| formula | symmetry | theory | result |
|---|---|---|---|
| calcium yttrium tantalum nitride (Ca2YTaN4) | P2/m | DFT-r2SCAN | Ta–N nearest-neighbor distance 2.11 Å; Y–N nearest-neighbor distance 2.34 Å; Ca–N nearest-neighbor distance 2.42 Å |
| niobium iridium germanide (NbIrGe) | Pnma | DFT-r2SCAN | imaginary part of the interband dielectric function at 0.5 eV 40; imaginary part of the interband dielectric function at 0.75 eV 42; imaginary part of the interband dielectric function at 1 eV 30; imaginary part of the interband dielectric function at 1.25 eV 32; imaginary part of the interband dielectric function at 1.5 eV 36; imaginary part of the interband dielectric function at 2 eV 27 |
| gadolinium rhenium carbide (Gd2ReC2) | Pnma | DFT-r2SCAN | Gd 5d projected DOS at the Fermi level (states/eV per Gd atom) 0.19; Gd 4f projected DOS at the Fermi level (states/eV per Gd atom) 0.018; Re 5d projected DOS at the Fermi level (states/eV per Re atom) 0.27; C 2p projected DOS at the Fermi level (states/eV per C atom) 0.077 |
| Ba-Mg-In-Al compound BaMgIn2Al | I-4m2 | DFT-r2SCAN | Ba 5p orbital occupancy per atom 6.0; mean energy of the filled barium 5p states measured from the Fermi level -13.84 eV; In 5s orbital occupancy per atom 1.3; mean energy of the filled indium 5s states measured from the Fermi level -5.82 eV; In 5p orbital occupancy per atom 2.8; mean energy of the filled indium 5p states measured from the Fermi level -2.13 eV |
| Hf-Ta-Co compound Hf2Ta5Co6 | R-3m | DFT-r2SCAN | net magnetization 0.00 μB per atom |
| indium tin sulfide (InSn2S3) | Immm | DFT-r2SCAN | In 5s orbital occupancy per atom 1.4; mean energy of the filled indium 5s states measured from the Fermi level -4.32 eV; In 5p orbital occupancy per atom 1.3; Sn 5s orbital occupancy per atom 1.9; mean energy of the filled tin 5s states measured from the Fermi level -6.11 eV; Sn 5p orbital occupancy per atom 1.6 |
| AgSnSbS4 | Imma | r2SCAN shifted to the HSE06 gap | refractive index along the a axis at 589 nm 3.06; refractive index nb at 589 nm 3.33; nc(589 nm) 3.05 |
| yttrium zirconium silicide (Y2Zr3Si4) | P21/c | DFT-r2SCAN | imaginary part of the interband dielectric function at 3 eV 13; imaginary part of the interband dielectric function at 5 eV 10 |
| Gd5Sb3 | P63/mcm | r2SCAN+rVV10 | magnetisation μ0M 1.98 T; spin polarization at the Fermi level -3 % |
| Pd-Cu-Al compound PdCu5Al2 | Pbam | DFT-r2SCAN | ħω_p (intraband, unscreened) 7.02 eV; unscreened plasma energy (minimum over polarisation directions) 6.71 eV; LSPR quality factor −ε′/ε″ (λ = 633 nm) 1.5; absorptance averaged over the solar spectrum in the opaque limit 25 %; visible light transmittance of a 10 nm film 46 %; avg. Im ε_inter for λ from 800 to 2500 nm 22 |
| hafnium zirconium phosphide (HfZr3P4) | P3m1 | DFT-r2SCAN | modulus of elasticity in shear 86.5 GPa; tensile modulus 216 GPa; Poisson's ratio ν 0.25; mass per unit volume 6.45 g/cm3; bulk modulus (K) 144 GPa; universal anisotropy index (5G_V/GR + KV/KR − 6) 0.58 |
| CaIn2Ge | P4/mmm | DFT-r2SCAN | bulk modulus B0 50 GPa |
| copper gallium fluoride (Cu2GaF6) | Pnnm | r2SCAN+U | Cu 3d orbital occupancy per atom 9.5; DOS-weighted average of E − E_VBM over occupied Cu 3d states -2.84 eV; Ga 4s orbital occupancy per atom 0.4; DOS-weighted average of E − E_VBM over occupied Ga 4s states -9.18 eV; Ga 4p orbital occupancy per atom 0.5; DOS-weighted average of E − E_VBM over occupied Ga 4p states -7.28 eV |
| VFeRuGe | F-43m | DFT-r2SCAN | plasma frequency 2.45 eV; vF,rms 2.85 ×10⁵ m/s; ρλ 25.4 ×10⁻¹⁶ Ω m² |
| lanthanum erbium sulfide (LaEr3S6) | P21/m | DFT-r2SCAN | average QTAIM atomic volume of La 20.5 Å3; average QTAIM atomic volume of Er 14.9 Å3; average QTAIM atomic volume of S 28.3 Å3 |
| La-Ir-Zn compound LaIr2Zn4 | P42/mnm | DFT-r2SCAN | bulk modulus B0 121 GPa |
| gold arsenide (AuAs2) | C2/c | DFT-r2SCAN | perceptual lightness L* 74; a* (CIELAB colour) -1; CIELAB b* (+ yellow, − blue) -2; C* (CIELAB color) 2 |
| VNi3Pd2 | Cmmm | DFT-r2SCAN | intensity reflection coefficient at 450 nm 71 %; intensity reflection coefficient at 550 nm 72 %; intensity reflection coefficient at 633 nm 73 %; intensity reflection coefficient at 650 nm 73 % |
| Sr-Ca-Zn compound SrCaZn3 | Cmcm | DFT-r2SCAN | spectral width of the indefinite-permittivity range 0.00 eV; avg. Im ε_inter for λ from 800 to 2500 nm 29 |
| Ir3Ge2P2 | P21/c | DFT-r2SCAN | imaginary part of the interband dielectric function at 0.5 eV 21; imaginary part of the interband dielectric function at 0.75 eV 24; imaginary part of the interband dielectric function at 1 eV 27; imaginary part of the interband dielectric function at 1.25 eV 25; imaginary part of the interband dielectric function at 1.5 eV 18; imaginary part of the interband dielectric function at 2 eV 16 |
| Mg-Pd-Au-In compound Mg5PdAu2In2 | P4/mbm | DFT-r2SCAN | average QTAIM atomic volume of Mg 6.8 Å3; average QTAIM atomic volume of Pd 38.0 Å3; average QTAIM atomic volume of Au 34.0 Å3; average QTAIM atomic volume of In 30.9 Å3 |
| Sc4Ir2Au | R-3m | DFT-r2SCAN | modulus of elasticity in shear 48.7 GPa; tensile modulus 130 GPa; Poisson's ratio ν 0.33; mass per unit volume 9.39 g/cm3; bulk modulus (K) 127 GPa; universal anisotropy index (5G_V/GR + KV/KR − 6) 0.39 |
| NaTiSn(PO4)3 | R3c | DFT-r2SCAN | average QTAIM atomic volume of Na 9.4 Å3; average QTAIM atomic volume of Ti 6.9 Å3; average QTAIM atomic volume of Sn 9.2 Å3; average QTAIM atomic volume of P 2.8 Å3; average QTAIM atomic volume of O 16.4 Å3 |
| Sr2YAsO6 | Fm-3m | r2SCAN shifted to the HSE06 gap | static refractive index n(0) 1.89; ε∞ 3.57; real part of the complex refractive index at 589 nm 1.91; Abbe number 51; direct absorption edge (α = 1 μm⁻¹) 6.74 eV; calculated optical absorption onset relative to Eg 0.91 eV |